DFT results

RuPSe (No. 14), 6 GPa by HSE06 hybrid DFT => calculated band gap 0.97 eV
Sb₂S₂Se (No. 166) by rVV10 => bulk modulus 39 GPa
Cu3TaS2Te2 (Cmm2), +3% uniaxial strain along [010], other dimensions held by DFT (PBEsol) => lowest optical phonon at the zone centre (negative if imaginary) 68.30 cm⁻¹, mean electronic relative permittivity 8.060, long-wavelength refractive index (mean over directions) 2.839
Ba₃Sc₂WO₉ (No. 164) by PET-OMat-S+D3(BJ) (machine-learned potential) => bulk modulus 131 GPa
BaCaMg (No. 74) by DFT (PBEsol) (remark: without LO-TO splitting) => top optical phonon 203 cm⁻¹
Cd₄HgSe₅ (No. 82) by MS1 (remark: doubtful: it includes the strain energy of another functional's geometry) => energy of formation -0.53 eV per atom
Ni₂As (No. 225) by HSE12 (remark: without LO-TO splitting) => top optical phonon 264 cm⁻¹
InAl3AsSb3 (R3m) by DFT (PBEsol) => energy of formation -0.14 eV per atom
normal spinel MgAl₂O₄, -2.4% equibiaxial strain in (111), other strain components zero by HSE06+BSE => refractive index at 589 nm with excitons 1.761 [experiment: unstrained MgAl2O4 (spinel, Fd-3m): refractive index = 1.71 (single crystal, at 589 nm, refractometer)]
MgZn₅S₄Se₂ (No. 156), in the unit cell of CdZn₅S₄Se₂ by HSE12+SOC => calculated band gap 2.91 eV
Ca₃SbBrCl₂ (No. 123) by r2SCAN meta-GGA => energy of formation -2.11 eV per atom
SnSbAs₂ (No. 8) by DFT-LDA => density of states within about 0.2 eV of the Fermi level 0.460 states/eV per atom, mean Fermi velocity 9.179 10⁵ m/s, Drude plasma energy (mean over directions) 7.761 eV, resistivity times mean free path, ρλ (mean over directions) 10.48 10⁻¹⁶ Ω m²
TbRu₂B₂ (No. 139), uniaxial [110] strain of -1% by r2SCAN meta-GGA => volume 14.6 Å³ per atom
CaMgTe₂ (No. 123) by DFT-LDA (remark: doubtful: it includes the strain energy of another functional's geometry) => energy of mixing from CaTe and MgTe in the Fm-3m structure 38.98 meV/atom
Sc₄PAsBi₂ (No. 10), 1 GPa by HSE06 hybrid DFT => density of states within about 0.2 eV of the Fermi level 0.152 states/eV per atom
PtTe₅ (No. 65), 3 GPa by optPBE-vdW (remark: without LO-TO splitting) => top optical phonon 155 cm⁻¹